DFT results

formula  symmetry  case  method  remark  result
hexagonal Nb3Te4  P6_3/m  r2SCAN-relaxed structure  PBEsol + Boltzmann transport with a constant relaxation time  the same calculation in r2SCAN missed its lab check on Hall coefficients for a constant mean free path; without dispersion, so weakly bound layers or chains may lie too far apart; a component's sign depends on the scattering that is assumed; so anisotropic that a polycrystal's value can lie far from the mean  ordinary Hall coefficient for B ∥ a and ω_cτ ≪ 1 at 295 K (R_H < 0 for electrons) -8.95 ×10⁻¹⁰ m³/C; ordinary Hall coefficient R_0 in the low-field limit (T = 295 K, H ∥ c, negative for electrons) 97.7 ×10⁻¹⁰ m³/C; ordinary Hall effect (OHE) coefficient averaged over orientations at 295 K (weak field, negative for electrons) 26.6 ×10⁻¹⁰ m³/C
NiAs-type nickel bismuthide  -  r2SCAN-relaxed structure  HSE06 + Boltzmann transport with a constant mean free path  the same calculation in r2SCAN missed its lab check  ordinary Hall coefficient for B ∥ a and ω_cτ ≪ 1 at 295 K (R_H < 0 for electrons) -0.686 ×10⁻¹⁰ m³/C; ordinary Hall coefficient R_0 in the low-field limit (T = 295 K, H ∥ c, negative for electrons) -1.75 ×10⁻¹⁰ m³/C; ordinary Hall effect (OHE) coefficient averaged over orientations at 295 K (weak field, negative for electrons) -1.04 ×10⁻¹⁰ m³/C
Mg4Ir7As6  Im-3m  r2SCAN structure  PBEsol + Boltzmann transport with a constant relaxation time  the same calculation in r2SCAN missed its lab check on Hall coefficients for a constant mean free path  low-field Hall coefficient R_0 at T = 295 K 1.33 ×10⁻¹⁰ m³/C
C11b Hf2Cu  -  r2SCAN-relaxed structure  r2SCAN + Boltzmann transport with a constant mean free path  this method missed its lab check; a component's sign depends on the scattering that is assumed; the bands' parts of the mean Hall coefficient nearly cancel, so unequal scattering could change even its sign  ordinary Hall coefficient for B ∥ a and ω_cτ ≪ 1 at 295 K (R_H < 0 for electrons) 0.324 ×10⁻¹⁰ m³/C; ordinary Hall coefficient R_0 in the low-field limit (T = 295 K, H ∥ c, negative for electrons) -0.390 ×10⁻¹⁰ m³/C; ordinary Hall effect (OHE) coefficient averaged over orientations at 295 K (weak field, negative for electrons) 0.086 ×10⁻¹⁰ m³/C